With r²SCAN+rVV10, we obtain for the band of the Mo-Cl stretch of Cl bonded to Mo (one mode per cell) at the reacting site after the step O-MoCl4* + AlMe3 → O-MoMeCl3* + AlMe2Cl (earlier: MoCl5 binds at O-H and loses Cl as HCl) on low-cristobalite SiO$_{2}$(101) (single-silanol coverage: 4.9 nm⁻²) (A$_{cell}$ = 1.6 nm²) (remark: such values missed their lab check in r2SCAN+rVV10; the product may have lower forms; less sure, as it couples to atoms that were held) a harmonic vibrational frequency of 398 cm⁻¹ and a harmonic frequency ω of the deuterated analog (D for H) of 389 cm⁻¹.